First-principles data

compound; case; theory; remark; quadrupole coupling eQVzz/h of ³³S [MHz]; net spin on the atom (in its Voronoi cell) [electrons]
α-quartz SiO2; complex of a fluorine substitutional on oxygen and a sulfur substitutional on oxygen, charge 0, spin 1/2, about C1 symmetry, nucleus: S with 2 Si at 2.07 to 2.11 Å, part of the defect, 2.11 Å from the atom with the most spin; r2SCAN on HSE06 geometries; this charge is never the stable one; 20.5; 0.130
cubic BN; complex of a sulfur substitutional on nitrogen and a vacant boron site, charge -1, spin 1/2, about C3v symmetry, nucleus: S with 3 B at 1.84 Å, part of the defect and with the most spin; r2SCAN on HSE06 geometries; -; -5.90; 0.311